First-principles data

Compound & Space group & Theory & Remark & Result \\
\hline
Mg2CuGeO4 & Cm & rev-vdW-DF2 & - & E_f -1.87 eV per atom \\
TlVCGe & R3m & PET-OMat-S (machine-learned potential) & without LO-TO splitting & ω_max(Γ) 776 cm^-1 \\